Simulation summary

Within r²SCAN, the (010) surface plane of ordered BeHg0.5Zn0.5Se2 in Cm (5.8 Å film) is found to have a CBM depth below vacuum of 3.8 eV.